First-principles data

r2SCAN predicts that ZrVP (space group Pnma) has a shear modulus of 115 GPa and a Young's modulus of 286 GPa. r2SCAN predicts that tetragonal U3Co4Ge7 (space group I4/mmm) has an elongation of the equilibrium shape of 1, a flatness of the equilibrium shape of 1.03, a mean surface energy of the equilibrium shape of 1.38 J/m² and a formation energy of a 5 nm particle of -0.182 eV per atom.